At the DFT-r2SCAN level, AlW2C [P63/mmc, hexagonal] (+1.12% shear strain between [11-20] and [0001]) shows a ⟨dNN⟩ of 2.279 Å, a min. Al–1NN distance of 2.757 Å and a longest Al–X distance (X = first-shell neighbor) of 2.982 Å.